Formula, Space group, Case, Functional, Hole eff. mass (directional harmonic avg.) [mₑ]
Ge5Si11, Pm, "+1% biaxial strain in the (001) plane, other dimensions held", PBE+rVV10L, 0.164
Sn2SSe, Pmn21, -, rev-vdW-DF2, 0.245